Calculated properties

At the r²SCAN level, O interstitial in amorphous In-Ga-O (In:Ga = 3:1) (at a site where it rests at charge 0 as a peroxide ion, with O bonded to Ga at 2.03 Å, Ga at 2.03 Å, In at 2.22 Å, and O bonded to In at 2.25 Å, In at 2.29 Å) (remark: a learned potential made the glass; not checked against measurements, and a related check on crystals missed; one site in one model) shows an ε(0/2-) − Ev of 0.71 eV.